## Ga7Hf (space group Fm-3m)
LDA results
electronic DOS in a window of about ±0.2 eV centered on the Fermi energy: 0.456 states/eV per atom

## HgMg4SSe4 (space group R3m)
HSE06 results
theoretical energy gap: 1.71 eV

## SnPd2Ca (space group P4/mmm)
HSE06 results
remark: without LO-TO splitting
maximum zone-center phonon frequency (no LO-TO splitting): 215 1/cm

## TlNa2PSe4 (space group I-42m)
PBEsol results
remark: without LO-TO splitting
maximum zone-center phonon frequency (no LO-TO splitting): 411 1/cm

## AlInSe3 (space group Cc)
r2SCAN results
theoretical density: 4.565 g/cm3
⟨dNN⟩: 2.408 Å
lattice parameter along the a axis: 6.991 Å
unit cell dimension b: 12.07 Å
c: 7.011 Å
lattice angle β of the conventional cell: 111.3 deg

## Pt2RhTi3 (space group P4/mmm)
PBEsol+SOC results
theoretical energy gap: 0.00 eV

## LaPdGaN (space group P4/nmm)
BEEF-vdW results
E_form: -0.92 eV/atom

## PbSnSeS (space group Pmm2), +1% biaxial strain in the (100) plane
r²SCAN+rVV10+SOC results
energy relative to the unstrained structure: 1.495 meV/atom
mean in-plane stress σ∥ (positive = tensile): 0.872 GPa

## Ra2Ba4As3I3 (space group P-1)
SOGGA results
E_form: -1.47 eV/atom

## GaInSe2 (space group P3m1), +3% shear strain between [11-20] and [0001]
rVV10 results
remark: without LO-TO splitting
maximum zone-center phonon frequency (no LO-TO splitting): 249 1/cm

## PdNb2 (space group I4/mcm), -1.6% biaxial strain in the (001) plane
r2SCAN results
electronic DOS in a window of about ±0.2 eV centered on the Fermi energy: 1.036 states/eV per atom
energy relative to the unstrained structure: 10.09 meV/atom
mean in-plane stress σ∥ (positive = tensile): -6.061 GPa

## VTlK2Se4 (space group I-42m)
r2SCAN results
theoretical direct band gap: 1.482 eV